When a randomly substituted solid solution of Zn(Cr0.25Fe0.75)2O4 in Fd-3m, No. 227 is calculated with r2SCAN+U, the average volume per atom is 10.7 Å³ per atom.